Crystal  Case  Theory  Remark  Log10 of the forward rate constant in s⁻¹ (200 °C, per site at unit coverages)  Log10 of the forward rate constant in s⁻¹ (300 °C, per site at unit coverages)  Log10 of the forward rate constant in s⁻¹ (400 °C, per site at unit coverages)  Log10 of the backward rate constant in s⁻¹ (300 °C, per site at unit coverages)
reaction dmap* + NH3* → Hdmap* + NH2* on Cu(111)  Hdmap: 1-dimethylamino-2-propanol, dmap: 1-dimethylamino-2-propoxide  harmonic transition-state theory on rev-vdW-DF2  this method missed its lab check on barriers  3.1  4.6  5.7  11.6